Calculated properties

| Compound | System | Functional | Remark | Result |
|---|---|---|---|---|
| 34.8Nb<sub>2</sub>O<sub>5</sub>–43.5HfO<sub>2</sub>–10.1Ta<sub>2</sub>O<sub>5</sub>–11.6TiO<sub>2</sub> glass (mol%) | - | r²SCAN+rVV10 | a learned potential made the glass | Cahill-Pohl minimum thermal conductivity at 300 K 0.80 W/(m K); Cahill-Pohl minimum thermal conductivity at high temperature 0.86 W/(m K); longitudinal speed of sound 4.15 km/s; transverse speed of sound 2.38 km/s |
| Al<sub>40</sub>O<sub>60</sub> glass | point defect P<sub>O</sub> | DFT-HSE06 | this method missed its lab check; a learned potential made the glass; often inside a band | standard deviation over sites of the vertical level above valence band (charge +1 to 0) 0.28 eV |